First-principles data

Crystal & Space group & System & Functional & Remark & Result \\
\hline
Zn4MnSe4Te & I-4 & - & r2SCANh & - & largest local magnetic moment (spin contribution) 4.476 μ_B \\
Y2CoCuO6 & R-3 & - & DFT (r2SCAN) & - & largest local magnetic moment (spin contribution) 1.050 μ_B \\
Co3Sn2 & P4/mmm & on the lattice of Co3Ga2 & optPBE-vdW & - & largest local magnetic moment (spin contribution) 1.411 μ_B \\
CuFeBr2I2 & P1 & +2% biaxial strain in the (010) plane, other dimensions held & r2SCAN+rVV10 & - & largest local magnetic moment (spin contribution) 3.724 μ_B; E_strain 2.731 meV/atom; average in-plane normal stress (+ tensile, − compressive) 0.661 GPa \\
ludlockite PbFe4As10O22 & - & biaxially strained by +1% in the (001) plane, cell otherwise fixed & DFT (r2SCAN) & not the ground state & largest local magnetic moment (spin contribution) 4.087 μ_B \\
tetragonal GdAgOSe & P4/nmm & - & DD-r2SCANH & - & largest local magnetic moment (spin contribution) 6.939 μ_B \\
tetragonal C4H12F2CuN20 & P4nc & - & DFT-LDA & - & largest local magnetic moment (spin contribution) 0.594 μ_B \\
C6H14Cl4CoP2 & P21/c & - & HSE06+D3 & - & largest local magnetic moment (spin contribution) 2.640 μ_B \\
monoclinic C8H5NiS5 & P2_1 & - & HISS & - & largest local magnetic moment (spin contribution) 0.612 μ_B \\
rhombohedral BaFeSb2O6 & R3 & - & AK13 & - & largest local magnetic moment (spin contribution) 3.724 μ_B \\
rhombohedral MnF6 & R-3 & - & DFT (r2SCAN) & - & largest local magnetic moment (spin contribution) 1.114 μ_B \\
CsNiRhCl6 & P-31m & +4.5% shear strain between [11-20] and [1-100] & BEEF-vdW & - & largest local magnetic moment (spin contribution) 1.263 μ_B \\